Calculated properties

| compound | case | method | remark | isotropic ²⁷Al hyperfine coupling a [MHz] | axial ²⁷Al hyperfine coupling b (A∥ = a + 2b) [MHz] |
|---|---|---|---|---|---|
| wurtzite AlN | Hf–Ge complex (HfAl–GeAl), charge +1, spin 1/2, about C1 symmetry, nucleus: Al with 4 N at 1.87 to 1.90 Å, 3.15 Å from the atom with the most spin | r2SCAN on HSE06 geometries | this charge is never the stable one; the isotropic part lacks core polarization | 19.5 | 1.54 |
| sapphire (Al2O3) | Ni at the Al position (NiAl), charge -1, spin 1, about C3 symmetry, nucleus: Al with 6 O at 1.83 to 2.01 Å, 2.76 Å from the atom with the most spin, mean of 3 alike | r2SCAN on HSE06 geometries | the isotropic part lacks core polarization | -1.78 | 0.85 |